Computed values

Formula, Symmetry, Functional, Density of states within about 0.2 eV of the Fermi level [states/eV per atom], Shear modulus (Hill average) [GPa], Young's modulus (Hill average) [GPa], Elastic constant C11 [GPa], Elastic constant C12 [GPa], Elastic constant C13 [GPa]
CaIrGe3, I4mm, DFT (PBEsol), 0.341, 36.38, 97.22, 151.7, 57.30, 78.66